Calculated properties

Calculations on Ag substituting for Cd in tetragonal ZnCdMg2S4 [No. 121] (1 in 5) with r2SCAN yield a cell spin magnetic moment of 1 μB and a maximum spin magnetic moment on a single atom of 0.223 μB. With PBEsol, we obtain for P substituting for S (site 2 of 2) in monoclinic Ag2Rb2GeS4 [No. 15] (1 in 16) a cell spin magnetic moment of 1 μB and a maximum spin magnetic moment on a single atom of 0.266 μB. Calculations on neutral interstitial H in trigonal KInW2O8 (potassium indium tungstate) [No. 164] (36-atom cell) with PBEsol yield a cell spin magnetic moment of 1 μB. With HSE06, we obtain for P substituting for S (site 3 of 4) in ZrVS4 [Pc] (1 in 16) a cell spin magnetic moment of 3.022 μB and a maximum spin magnetic moment on a single atom of 1.328 μB.